Computed values

Zr_S point defect in suspended monolayer 2H-MoS2 by r2SCAN+rVV10 (remark: such values missed their lab check) → transition level above valence band (+1/0) 0.14 eV, transition level below conduction band (+1/0) 1.63 eV, transition level relative to the vacuum level (+1/0) -6.02 eV
adjacent Nb_W–F_S complex in free-standing monolayer 2H-WS2 by DFT-HSE06 (remark: depends on the cell's size; such values missed their lab check) → transition level above valence band (+1/0) -0.27 eV, transition level below conduction band (+1/0) 2.63 eV, transition level relative to the vacuum level (+1/0) -6.38 eV
ordered Hf0.5Zr0.5O2 (space group P2_1), substitutional sodium impurity at the zirconium site, chemically ordered alloy by G₀W₀@r2SCAN + r2SCAN relaxation energies (remark: the host's gap may be too narrow; the carriers probably lie mostly on the host's atoms; not converged with the cell's size; not checked against measurements) → transition level above valence band (+1/-1) 1.10 eV
MgZnO2 (space group Pmc21), interstitial Co, an ordered alloy by r2SCAN with HSE06 band edges (remark: a lower state may be missing; less sure for a partly filled d or f shell; an unsure finite-size correction; the host's gap may be too narrow) → transition level above valence band (+3/+2) 0.31 eV, transition level below conduction band (+3/+2) 3.56 eV, transition level above valence band (+2/+1) 2.42 eV, transition level below conduction band (+2/+1) 1.44 eV
Mn interstitial inside the layer of free-standing monolayer 2H-MoTe2 by dielectric-dependent range-separated hybrid r2SCAN (remark: the defect holds the carrier little better than the perfect sheet does; such values missed their lab check) → transition level above valence band (-1/-2) 2.27 eV, transition level below conduction band (-1/-2) -0.36 eV, transition level relative to the vacuum level (-1/-2) -3.13 eV
Mg3CdTe4 (space group P-43m), Sb on Mg's site, an ordered alloy by DD-RSH-CAM (remark: spin-orbit coupling matters here, and is left out) → transition level above valence band (+2/+1) 0.60 eV, transition level below conduction band (+2/+1) 2.75 eV, transition level above valence band (+1/0) 2.02 eV, transition level below conduction band (+1/0) 1.34 eV, transition level above valence band (0/-1) 2.51 eV, transition level below conduction band (0/-1) 0.84 eV
monoclinic Ga2O3, substitutional selenium impurity at the oxygen site, O site surrounded by 3 Ga atoms averaging 1.91 Å away, m_tot(q = +4) = 0 μB, m_tot(q = +3) = 1 μB, q = +4 not in its ground-state configuration by DFT-HSE06 (remark: it has rearranged away from the named sites; one charge is never the lowest (negative U); an unsure charge correction) → transition level above valence band (+4/+3) 1.54 eV, transition level below conduction band (+4/+3) 2.67 eV
GaN, pair made of a substitutional lithium impurity at the gallium site and a substitutional zinc impurity at the gallium site, μ_tot(q = +1) = 2 μB, μ_tot(q = 0) = 1 μB by DD-r2SCAN → transition level above valence band (+1/0) 0.83 eV, transition level below conduction band (+1/0) 2.86 eV
HfO2 (space group P42/nmc), La on Hf's site by DFT-HSE06 (remark: less sure for a partly filled d or f shell; the host's gap may be too narrow; set by a bond between the host's own atoms, which hardly bind the guest; not checked against measurements) → transition level above valence band (+1/-1) 1.45 eV, transition level below conduction band (+1/-1) 4.89 eV
diamond (C), substitutional titanium atom, μ_tot(q = 0) = 0 μB, μ_tot(q = -1) = 1 μB by DD-r2SCAN → transition level above valence band (0/-1) 4.27 eV, transition level below conduction band (0/-1) 1.31 eV
corundum (Al2O3), pair made of a substitutional carbon impurity at the oxygen site and a substitutional carbon impurity at the oxygen site, global-minimum configuration found for each charge state by DFT-r2SCAN (remark: not checked against measurements) → transition level above valence band (+1/0) 3.29 eV, pressure coefficient of the transition level's height above the valence band (+1/0) -8 meV/GPa, pressure coefficient of the transition level's depth below the conduction band (+1/0) 57 meV/GPa
GaAs, pair made of a substitutional zinc impurity at the gallium site and an arsenic monovacancy, spin state with total moment 1 μB for defect charge +1 and 0 μB for defect charge 0, metastable form of the defect at charge 0 by HISS (remark: one charge is never the lowest (negative U); this method missed its lab check) → transition level above valence band (+1/0) 0.40 eV, transition level below conduction band (+1/0) 1.31 eV